SnO2 (P63mc) | rev-vdW-DF2 | calculated smallest valence-to-conduction band gap at the same k-point: 1.522 eV; vs lab value: SnO2 (P42/mnm): band gap 3.6 eV (bulk)
β-GaS (P63/mmc), nanosheet, 2 layers thick | r²SCAN+D3(BJ) | ⟨d_NN⟩: 2.326 Å | out-of-plane distance between the outermost atoms: 12.36 Å | average spacing between neighboring layers: 7.779 Å
rock-salt TiN, (110) slab, film thickness 8.9 Å | PW91 | N(E) within ~0.2 eV of E_F: 0.395 states/eV per atom
fcc Co, Ni_Co defect, 1/27 substitution | PBEsol | lattice parameter along the a axis: 3.469 Å | mean dopant-site bond length (CN = 12): 2.458 Å | atomic volume change ΔΩ/Ω_0: -0.054 %
ordered Ge0.5Si0.5O2 (C2221), (110) slab, film thickness 15.2 Å | PBE+D3 | calculated band gap: 3.90 eV
AlB2P3 (Cmc21), neutral B vacancy, 72-atom cell | LDA (remark: doubtful: the moment doesn't fit the electron count, so bands are partly filled on this k-mesh) | calculated width of the largest electronic gap close to E_F: 0.754 eV | calculated HOMO-LUMO energy gap ΔE_HL: 0.000 eV
ordered Sn0.5Ge0.125Si0.375 (R3m), In_Sn defect (site 1 of 4), biaxial ε_∥ = +1% on (0001), 6.25% In | revPBE | N(E) within ~0.4 eV of E_F: 0.200 states/eV per atom
Hf2Ta3C5 (R-3m), O_C defect (site 2 of 3), doped with 20% oxygen | LDA | N(E) within ~0.4 eV of E_F: 0.363 states/eV per atom